Benchmark for Th7Os3 (P63mc)

Band gap: calculated: r2SCAN 0.00 eV | expt.: 0 eV (D10_2, a metal, no gap)